{"compound": "intermetallic Pt5Ag", "space_group": "P4/mmm, No. 123", "method": "MS-B86bl", "density of electronic states g(E) within roughly 0.2 eV on either side of the Fermi level [states/eV per atom]": 1.354}